According to LC-ωPBE-D3(BJ)/SMD//B3LYP-D4, the aqueous oxidation of the Si-H bond of Si(SiH3)(CH3)(OH)-H (a cluster model of silicon with carbon) by peracetic acid (3 further explicit waters, etchant at 1 mol/L, multistep oxidation) (remark: this method missed its lab check) has a Gibbs energy barrier at 25 °C (largest rise from the reactants or any minimum reached first) of 126.1 kJ/mol and a log10 of the Eyring rate per bond in s⁻¹ (25 °C, 1 mol/L of etchant) of -9.3.

According to ωB97M-V/C-PCM//B3LYP-D4, the aqueous oxidation of the Ge-Si bond of Ge(SiH3)2(OH)-SiH3 (a cluster model of SiGe) by ClO⁻ (3 further explicit waters, etchant at 1 mol/L, multistep oxidation) (remark: this method missed its lab check; only the oxidant's O transfer was searched, and its Cl transfer may be much faster; ωB97M-V's barriers for Ge and SiGe are far above those from measured etch rates) has a Gibbs energy barrier at 25 °C (largest rise from the reactants or any minimum reached first) of 33.0 kJ/mol and a log10 of the Eyring rate per bond in s⁻¹ (25 °C, 1 mol/L of etchant) of 7.0.

At the PBE0-D3(BJ)/SMD//B3LYP-D4 level, Si–Si scission by aqueous N(CH3)4⁺/OH⁻ in SiH2F-SiH3 (Si cluster model) (3 further explicit waters, etchant at 1 mol/L, its parts already together, associative path) (remark: this method missed its lab check; rough, as its top isn't a saddle) shows a Gibbs energy barrier at 25 °C (largest rise from the reactants or any minimum reached first) of 27.0 kJ/mol and a log10 of the Eyring rate per bond in s⁻¹ (25 °C, 1 mol/L of preassociated etchant) of 8.1.

At the r2SCAN-D4/SMD//B3LYP-D4 level, HF attack on a Si(OH)F2-OSiH3 cluster representing SiO2 with Si–O bond rupture in aqueous medium (6 further explicit waters, etchant at 1 mol/L, associative path) (remark: this method missed its lab check) shows a Gibbs energy barrier at 25 °C (largest rise from the reactants or any minimum reached first) of 38.7 kJ/mol and a log10 of the Eyring rate per bond in s⁻¹ (25 °C, 1 mol/L of etchant) of 6.0.

According to ωB97M-V/SMD//B3LYP-D4, the aqueous cleavage of the Si-O bond of Si(OH)3-OC2H5 (a cluster model of deposited SiO2) by water (3 further explicit waters, in pure water, associative path) (remark: this method missed its lab check) has a Gibbs energy barrier at 25 °C (largest rise from the reactants or any minimum reached first) of 94.0 kJ/mol and a log10 of the Eyring rate per bond in s⁻¹ (25 °C, in pure water) of -3.7.

According to LC-ωPBE-D3(BJ)/SMD//B3LYP-D4, the splitting of the silicon model compound Si(SiH3)F2-SiH3 at the Si-Si bond by the F⁻ anion in water (6 further explicit waters, etchant at 1 mol/L, associative path) (remark: this method missed its lab check) has a Gibbs energy barrier at 25 °C (largest rise from the reactants or any minimum reached first, even off the path) of 76.8 kJ/mol and a log10 of the Eyring rate per bond in s⁻¹ (25 °C, 1 mol/L of etchant) of -0.7.

At the ωB97M-V/SMD//B3LYP-D4 level, the aqueous cleavage of the Ge-Ge bond of Ge(OH)2-Ge on an edge of a ten-atom cage cut from germanium and capped with H, as on a (100) face (a cluster model of germanium) by HF2⁻ (3 further explicit waters, etchant at 1 mol/L, associative path) (remark: this method missed its lab check; ωB97M-V's barriers for Ge and SiGe are far above those from measured etch rates) shows a Gibbs energy barrier at 25 °C (largest rise from the reactants or any minimum reached first) of 115.1 kJ/mol, a log10 of the Eyring rate per bond in s⁻¹ (25 °C, 1 mol/L of etchant) of -7.4 and a log10 of the second-order Eyring rate constant per bond in L mol⁻¹ s⁻¹ (25 °C, dilute limit) of -7.4.

According to LC-ωPBE-D3(BJ)/SMD//B3LYP-D4, the aqueous cleavage of the Ge-O bond of Ge(OH)-OGeOH (a cluster model of GeO) by F⁻ (3 further explicit waters, etchant at 1 mol/L, associative path) (remark: this method missed its lab check; counts from a minimum that may not be reached) has a Gibbs energy barrier at 25 °C (largest rise from the reactants or any minimum reached first, even off the path) of 64.5 kJ/mol and a log10 of the Eyring rate per bond in s⁻¹ (25 °C, 1 mol/L of etchant) of 1.5.

At the ωB97M-V/C-PCM//B3LYP-D4 level, the aqueous oxidation of the Si-H bond of SiH(SiH3)2-H (a cluster model of silicon) by H2O2 (6 further explicit waters, etchant at 1 mol/L, multistep oxidation) (remark: this method missed its lab check) shows a Gibbs energy barrier at 25 °C (largest rise from the reactants or any minimum reached first) of 151.1 kJ/mol and a log10 of the Eyring rate per bond in s⁻¹ (25 °C, 1 mol/L of etchant) of -13.7.

According to PBE0-D3(BJ)/SMD//B3LYP-D4, H3PO4 attack on a Ti(OH)F2-OTi(OH)3 cluster representing TiO2 with Ti–O bond rupture in aqueous medium (3 further explicit waters, etchant at 1 mol/L, a path on which the metal first binds the new group) (remark: this method missed its lab check; the metal has fewer neighbors than in many solids, so may react far more easily than its film; the metal may hold too few waters; ωB97M-V's barriers on metals are below measured ones; forms with a further bridge, which can be much lower, were left out) has a Gibbs energy barrier at 25 °C (largest rise from the reactants or any minimum reached first) of 52.2 kJ/mol and a log10 of the Eyring rate per bond in s⁻¹ (25 °C, 1 mol/L of etchant) of 3.7.

According to ωB97M-V/C-PCM//B3LYP-D4, the aqueous cleavage of the Si-Ge bond of SiH-Ge at a corner of a ten-atom cage cut from silicon and capped with H, as on a (111) face, with Si elsewhere (a cluster model of SiGe) by F⁻ (3 further explicit waters, etchant at 1 mol/L, associative path) (remark: this method missed its lab check; ωB97M-V's barriers for Ge and SiGe are far above those from measured etch rates) has a Gibbs energy barrier at 25 °C (largest rise from the reactants or any minimum reached first) of 86.8 kJ/mol and a log10 of the Eyring rate per bond in s⁻¹ (25 °C, 1 mol/L of etchant) of -2.4.

According to ωB97M-V/C-PCM//B3LYP-D4, Ge–F bond cleavage in Ge(OH)3-F by HF in aqueous solution (3 further explicit waters, etchant at 1 mol/L, an alternative to the lowest path found, associative path) (remark: this method missed its lab check) has a Gibbs energy barrier at 25 °C (largest rise from the reactants or any minimum reached first) of 35.3 kJ/mol.

According to LC-ωPBE-D3(BJ)/SMD//B3LYP-D4, the wet-etch step in which aqueous HF2⁻ and NH4⁺ together break the Ta-O bond of the Ta2O5 model TaO(OH)2-OTaO(OH)2 (3 further explicit waters, etchant at 1 mol/L, its parts already together, a path on which the metal first binds the new group) (remark: this method missed its lab check; rough, as its top isn't a saddle; the metal has fewer neighbors than in many solids, so may react far more easily than its film; the metal may hold too few waters; ωB97M-V's barriers on metals are below measured ones; forms with a further bridge, which can be much lower, were left out) has a Gibbs energy barrier at 25 °C (largest rise from the reactants or any minimum reached first) of 62.6 kJ/mol and a log10 of the Eyring rate per bond in s⁻¹ (25 °C, 1 mol/L of preassociated etchant) of 1.8.

According to ωB97M-V/SMD//B3LYP-D4, the B–O scission in [B(OH)3–OSiH3]⁻ by HF in aqueous solution (BSG cluster model) (3 further explicit waters, etchant at 1 mol/L, dissociative path) (remark: this method missed its lab check) has a Gibbs energy barrier at 25 °C (largest rise from the reactants or any minimum reached first) of 32.8 kJ/mol and a log10 of the Eyring rate per bond in s⁻¹ (25 °C, 1 mol/L of etchant) of 7.0.

At the LC-ωPBE-D3(BJ)/SMD//B3LYP-D4 level, the aqueous cleavage of the Ge-O bond of GeF3-OSi(OH)3 (a cluster model of a silicate of Ge) by OH⁻ (3 further explicit waters, etchant at 1 mol/L, associative path) (remark: this method missed its lab check) shows a Gibbs energy barrier at 25 °C (largest rise from the reactants or any minimum reached first) of 39.3 kJ/mol and a log10 of the Eyring rate per bond in s⁻¹ (25 °C, 1 mol/L of etchant) of 5.9.

At the ωB97M-V/SMD//B3LYP-D4 level, the SiF3-NHSiH3 + H3PO4 reaction in water (Si–N bond breaking, silicon nitride cluster model) (2 further explicit waters, etchant at 1 mol/L, an alternative to the lowest path found, associative path) (remark: this method missed its lab check; ωB97M-V's Si-N barriers are far below those from measured etch rates) shows a Gibbs energy barrier at 25 °C (largest rise from the reactants or any minimum reached first) of 48.1 kJ/mol.

According to PBE0-D3(BJ)/SMD//B3LYP-D4, the aqueous cleavage of the Ti-N bond of Ti(OH)3-NHTi(OH)3 (a cluster model of the oxidised surface of a nitride of Ti) by HF2⁻ with NH4⁺ (3 further explicit waters, etchant at 1 mol/L, its parts already together, a path on which the metal first binds the new group) (remark: this method missed its lab check; rough, as its top isn't a saddle; the metal has fewer neighbors than in many solids, so may react far more easily than its film; the metal may hold too few waters; ωB97M-V's barriers on metals are below measured ones; forms with a further bridge, which can be much lower, were left out) has a Gibbs energy barrier at 25 °C (largest rise from the reactants or any minimum reached first) of 25.2 kJ/mol and a log10 of the Eyring rate per bond in s⁻¹ (25 °C, 1 mol/L of preassociated etchant) of 8.4.

At the PBE0-D3(BJ)/SMD//B3LYP-D4 level, the breaking of the Sc-O bond in a cluster model of Sc2O3, ScCl2(H2O)-OSc(OH)2(H2O), by HF with H3O⁺ participation in the aqueous phase (3 further explicit waters, etchant at 1 mol/L, its parts already together, an alternative to the lowest path found, a path on which the metal first binds the new group) (remark: this method missed its lab check; the metal has fewer neighbors than in many solids, so may react far more easily than its film; the metal may hold too few waters; ωB97M-V's barriers on metals are below measured ones; forms with a further bridge, which can be much lower, were left out) shows a Gibbs energy barrier at 25 °C (largest rise from the reactants or any minimum reached first) of 49.7 kJ/mol.

According to LC-ωPBE-D3(BJ)/SMD//B3LYP-D4, the hydrolytic cleavage of the Si-C bond in aqueous Si(OH)3-CH3 (a cluster representing a low-k OSG dielectric) (6 further explicit waters, in pure water, an alternative to the lowest path found, direct path with no adduct) (remark: this method missed its lab check) has a Gibbs energy barrier at 25 °C (largest rise from the reactants or any minimum reached first) of 210.0 kJ/mol.

According to ωB97M-V/C-PCM//B3LYP-D4, the aqueous-phase Si-H cleavage reaction between HF and the Si(SiH3)3-H cluster representing silicon (no further explicit waters, etchant at 1 mol/L, direct path with no adduct) (remark: this method missed its lab check) has a Gibbs energy barrier at 25 °C (largest rise from the reactants or any minimum reached first) of 179.3 kJ/mol and a log10 of the Eyring rate per bond in s⁻¹ (25 °C, 1 mol/L of etchant) of -18.6.

According to DLPNO-CCSD(T)/CBS//B3LYP-D4 plus ωB97M-V/SMD solvation, the rupture of the Si–N linkage of Si(OH)3–NHSiH3 (a molecular model of silicon nitride) on reaction with the F⁻ ion in water (2 further explicit waters, etchant at 1 mol/L, an alternative to the lowest path found, associative path) (remark: this method missed its lab check; ωB97M-V's Si-N barriers are far below those from measured etch rates) has a Gibbs energy barrier at 25 °C (largest rise from the reactants or any minimum reached first) of 56.3 kJ/mol.

According to LC-ωPBE-D3(BJ)/SMD//B3LYP-D4, the breaking of the Si-N bond of the SiN_x model cluster Si(NH2)(OH)2-NHSiH3 by the H3PO4/H3O⁺ pair in water (3 further explicit waters, etchant at 1 mol/L, its parts already together, associative path) (remark: this method missed its lab check; probably overstates the barrier, as another protonated group would leave first; ωB97M-V's Si-N barriers are far below those from measured etch rates) has a Gibbs energy barrier at 25 °C (largest rise from the reactants or any minimum reached first) of 20.9 kJ/mol and a log10 of the Eyring rate per bond in s⁻¹ (25 °C, 1 mol/L of preassociated etchant) of 9.1.

At the LC-ωPBE-D3(BJ)/SMD//B3LYP-D4 level, hydrolysis of the W–O bond in the WO3 cluster model WO2(OH)-OWO2OH by H2O in aqueous solution (6 further explicit waters, in pure water, hydrolysis) (remark: this method missed its lab check; the metal has fewer neighbors than in many solids, so may react far more easily than its film; the metal may hold too few waters; ωB97M-V's barriers on metals are below measured ones; forms with a further bridge, which can be much lower, were left out) shows a Gibbs energy barrier at 25 °C (largest rise from the reactants or any minimum reached first) of 51.1 kJ/mol and a log10 of the Eyring rate per bond in s⁻¹ (25 °C, in pure water) of 3.8.

At the ωB97M-V/C-PCM//B3LYP-D4 level, the aqueous cleavage of the Si-O bond of SiF3-OAl(OH)2(H2O) (a cluster model of a silicate of Al) by HF2⁻ (3 further explicit waters, etchant at 1 mol/L, associative path) (remark: this method missed its lab check; another path, with a much lower barrier, may be taken instead; the metal has fewer neighbors than in many solids, so may react far more easily than its film; the metal may hold too few waters; forms with a further bridge, which can be much lower, were left out) shows a Gibbs energy barrier at 25 °C (largest rise from the reactants or any minimum reached first) of 45.7 kJ/mol and a log10 of the Eyring rate per bond in s⁻¹ (25 °C, 1 mol/L of etchant) of 4.8.

At the ωB97M-V/SMD//B3LYP-D4 level, Si-O bond breaking by the H3PO4/H3O⁺ pair in the water-solvated Si(CH3)(OH)2-OSiH3 cluster model of a low-dielectric-constant organosilicate (3 further explicit waters, etchant at 1 mol/L, its parts already together, an alternative to the lowest path found, direct path with no adduct) (remark: this method missed its lab check) shows a Gibbs energy barrier at 25 °C (largest rise from the reactants or any minimum reached first) of 83.7 kJ/mol.

According to PBE0-D3(BJ)/SMD//B3LYP-D4, H2SO4 attack on a Ga(OH)2(H2O)-OGa(OH)2(H2O) cluster representing Ga2O3 with Ga–O bond rupture in aqueous medium (3 further explicit waters, etchant at 1 mol/L, its parts already together, an alternative to the lowest path found, a path on which the metal first binds the new group) (remark: this method missed its lab check; the metal has fewer neighbors than in many solids, so may react far more easily than its film; the metal may hold too few waters; ωB97M-V's barriers on metals are below measured ones; forms with a further bridge, which can be much lower, were left out) has a Gibbs energy barrier at 25 °C (largest rise from the reactants or any minimum reached first) of 49.5 kJ/mol.

According to ωB97M-V/C-PCM//B3LYP-D4, the aqueous Ge(SiH3)(OH)2-SiH3 + OH⁻ reaction (Ge–Si cleavage, SiGe cluster model) (no further explicit waters, etchant at 1 mol/L, associative path) (remark: this method missed its lab check; with so few waters the barrier may be far off; ωB97M-V's barriers for Ge and SiGe are far above those from measured etch rates) has a Gibbs energy barrier at 25 °C (largest rise from the reactants or any minimum reached first) of 43.3 kJ/mol and a log10 of the Eyring rate per bond in s⁻¹ (25 °C, 1 mol/L of etchant) of 5.2.

According to LC-ωPBE-D3(BJ)/SMD//B3LYP-D4, the aqueous oxidation of the Ge-Ge bond of Ge(OGeH3)2(GeH3)-GeH3 (a cluster model of germanium under its native oxide) by H2O2 (3 further explicit waters, etchant at 1 mol/L, an alternative to the lowest path found, multistep oxidation) (remark: this method missed its lab check; ωB97M-V's barriers for Ge and SiGe are far above those from measured etch rates) has a Gibbs energy barrier at 25 °C (largest rise from the reactants or any minimum reached first) of 163.1 kJ/mol.

According to LC-ωPBE-D3(BJ)/SMD//B3LYP-D4, the aqueous-phase scission of the Si-C linkage by OH⁻ in the Si(OH)3-CH3 cluster representing an organosilicate low-κ dielectric (no further explicit waters, etchant at 1 mol/L, associative path) (remark: this method missed its lab check; B3LYP-D4 and ωB97M-V disagree, so the saddle may be misplaced; with so few waters the barrier may be far off) has a Gibbs energy barrier at 25 °C (largest rise from the reactants or any minimum reached first) of 123.0 kJ/mol and a log10 of the Eyring rate per bond in s⁻¹ (25 °C, 1 mol/L of etchant) of -8.8.

According to LC-ωPBE-D3(BJ)/SMD//B3LYP-D4, the aqueous cleavage of the Sn-O bond of Sn(CH3)(OH)2-OSn(OH)2CH3 (a cluster model of a tin-oxo resist) by oxalic acid (3 further explicit waters, etchant at 1 mol/L, a path on which the metal first binds the new group) (remark: this method missed its lab check; the metal has fewer neighbors than in many solids, so may react far more easily than its film; the metal may hold too few waters; ωB97M-V's barriers on metals are below measured ones; forms with a further bridge, which can be much lower, were left out) has a Gibbs energy barrier at 25 °C (largest rise from the reactants or any minimum reached first) of 33.3 kJ/mol and a log10 of the Eyring rate per bond in s⁻¹ (25 °C, 1 mol/L of etchant) of 7.0.

According to ωB97M-V/SMD//B3LYP-D4, the aqueous cleavage of the Ge-Si bond of GeH(SiH3)(OH)-SiH3 (a cluster model of SiGe) by HF2⁻ with NH4⁺ (3 further explicit waters, etchant at 1 mol/L, its parts already together, an alternative to the lowest path found, direct path with no adduct) (remark: this method missed its lab check; ωB97M-V's barriers for Ge and SiGe are far above those from measured etch rates) has a Gibbs energy barrier at 25 °C (largest rise from the reactants or any minimum reached first) of 152.3 kJ/mol.

According to ωB97M-V/C-PCM//B3LYP-D4, the aqueous-phase Si–N bond cleavage of Si(OSiH3)(NH2)2–NHSiH3 (silicon oxynitride cluster) by HF alongside H3PO4 (3 further explicit waters, etchant at 1 mol/L, its parts already together, associative path) (remark: this method missed its lab check; probably overstates the barrier, as another protonated group would leave first; another of the molecules may react from a side branch more easily; ωB97M-V's Si-N barriers are far below those from measured etch rates) has a Gibbs energy barrier at 25 °C (largest rise from the reactants or any minimum reached first, even off the path) of 81.6 kJ/mol and a log10 of the Eyring rate per bond in s⁻¹ (25 °C, 1 mol/L of preassociated etchant) of -1.5.